## unsupported 6-cation-layer ZrO₂ (010) slab cleaved from the monoclinic P21/c phase, εxx = εyy = -1.5%, clean slab
r²SCAN+rVV10 results
remark: not checked against measurements; the k-mesh can miss a band edge
χ (bulk CBM, two-surface average): 3.97 eV